Formula & Symmetry & System & measured & Method & Elastic-constant Debye temperature T$_{D}$ [K] \\
\hline
WMo$_{2}$N$_{3}$ & P$\bar{3}$m1, trigonal & - & - & PET-MAD-S 1.6 (machine-learned potential) & 600.2 \\
RuP2 & Pnnm & on the lattice of RuAs2 & - & PBE & 543.8 \\
CSi$_{5}$ & P3m1, trigonal & - & - & r2SCAN & 694.8 \\
GeSi$_{3}$O$_{8}$ & C2, monoclinic & - & - & PBE & 468.8 \\
CaF2-type CoSi$_{2}$ & - & - & Debye temperature = 520 K (calorimetric, low-temperature specific heat) & PBEsol & 544.4 \\
CoGa$_{2}$ & P4/mmm, tetragonal & - & - & PBEsol & 382.0 \\
fcc Co & - & - & Debye temperature = 410 K (cubic) & PBEsol & 545.4 \\
GaAlPSb & P3m1 & - & - & PBE & 334.2 \\
InBSb$_{2}$ & R3m, rhombohedral & - & - & optB88-vdW & 218.1 \\
TaMoC$_{2}$ & P4/mmm, tetragonal & - & - & PBEsol & 639.2 \\
AuTa & P4/mmm, tetragonal & constrained to the AuCu lattice & - & PBEsol & 332.7 \\
NbSe$_{2}$F & P4/mmm, tetragonal & - & - & SevenNet-l3i5 (machine-learned potential) & 261.2 \\